According to r²SCAN ΔSCF on r²SCAN+rVV10 geometries, a surface Cl atom (bonded to Ga of the adsorbate; 3.0 Å above the adsorbate-free surface's top heavy atom) beside reacted GaEt3 (split into C4H10ClGa (with Cl from the slab, with no bond to the surface) and C2H5 (on Si)) on Cl–Si(100)(2×1) with one Si–Cl bond per dimer atom (adsorbed at a surface density of 0.85 × 10¹⁴ per cm²) (remark: its lab check passed, but had no case like this; other products may be lower) has a Cl 2p3/2 binding energy (referenced to the vacuum level of the adsorbate-free surface, calibrated to one measured line) of 203.51 eV.

According to DFT (LDA), GaN (wurtzite), Er content 41.7% of cation sites (no applied stress, one quasirandom Ga28Er20N48 supercell, lowest-energy route found for polarity inversion of 48 f.u., path unconstrained) (remark: not checked against measurements) has a polarisation switching barrier of 54.8 meV per formula unit.